Compound & Symmetry & Method & Remark & Formation energy per atom [eV per atom] & experiment \\
\hline
monoclinic BaPbIn₄O₈ & #6 & DFT-PBEsol & - & -1.61 & - \\
tetragonal SrCuGe₃ & #107 & DFT-r2SCAN & - & -0.34 & - \\
orthorhombic MoSi₂C₃ & #36 & RPA@r²SCAN & - & 0.19 & - \\
tetragonal Sc₅Ag₄Sn & #123 & DFT-r2SCAN & - & -0.35 & - \\
monoclinic CrMoN₂ & #8 & MACE-MPA-0 (machine-learned potential) & - & -0.39 & - \\
Ca2PbO3 & P-3m1 & DFT (LDA) & - & -2.80 & - \\
hexagonal K₂PbSnO₄ & #187 & DFT (LDA) & doubtful: it includes the strain energy of another functional's geometry & -1.40 & - \\
orthorhombic W₂CoPt & #47 & DFT-r2SCAN & - & -0.01 & - \\
orthorhombic SrGe₄Se₄S & #71 & DFT-PBEsol & - & -0.57 & - \\
cubic NbMn₄Co & #216 & DFT-r2SCAN & doubtful & 0.20 & - \\
TlBiS & C2/m & rev-vdW-DF2 & - & -0.19 & - \\
cubic Ir₃Si & #225 & r²SCAN+rVV10 & - & 0.26 & Ir3Si (I4/mcm): formation enthalpy = -36.7 kcal/mol (298 K) \\
trigonal In₂H₂FBr₃ & #156 & PET-MAD-S 1.6+D3(BJ) (machine-learned potential) & - & -0.67 & - \\
monoclinic Cu₈AgAu & #10 & DFT-HSE06 & doubtful: it includes the strain energy of another functional's geometry & 0.06 & - \\
orthorhombic IrNi₃Ge₂Si₂ & #38 & DFT-r2SCAN & - & -0.29 & - \\
hexagonal dinickel germanide (Ni₂Ge) & #194 & vdW-DF-C09 & doubtful: it includes the strain energy of another functional's geometry & -0.29 & Ni2Ge (Pnma): formation enthalpy = -111 kJ/mol \\